First-principles data

Task: estimate the r2SCAN+U shifted to the HSE06 gap result for Cr1 Fe1 Mg1 O4 [Imma].
Answer: refractive index at long wavelengths 2.03, electronic permittivity 4.12, refractive index at 589 nm 2.10, birefringence at long wavelengths 0.016, birefringence at 589 nm 0.026 and onset of direct absorption at 1 per μm 3.06 eV